Computed values

Y2HfZrO7 in Imma / PW91 (remark: doubtful: it includes the strain energy of another functional's geometry) / formation energy referenced to the Fd-3m phases of Y2Hf2O7 and Y2Zr2O7 0.226 meV atom⁻¹
Zr3HfY4O14 in R-3m, No. 166 / DFT (PBE) / formation energy referenced to the Fd-3m phases of Y2Hf2O7 and Y2Zr2O7 0.207 meV atom⁻¹